We ran r2SCAN + T-matrix and Boltzmann transport on Ca_Si in 3C-CSi (defect charge -1, spin moment 1 μ_B, 1×10²⁰ defects per cm³, phonon-electron scattering not included) (remark: this method missed its lab check on dopants that give free carriers; the defect's scattering is probably a little low; leaves out scattering by the defect's spin or reorientation) and found that its average inverse relaxation time for phonon-defect scattering at 2 THz is 0.55 ns⁻¹, its average inverse relaxation time for phonon-defect scattering at 3 THz is 4.4 ns⁻¹, its average inverse relaxation time for phonon-defect scattering at 4 THz is 46 ns⁻¹, its average inverse relaxation time for phonon-defect scattering at 6 THz is 220 ns⁻¹, its average inverse relaxation time for phonon-defect scattering at 8 THz is 120 ns⁻¹ and its average inverse relaxation time for phonon-defect scattering at 12 THz is 72 ns⁻¹.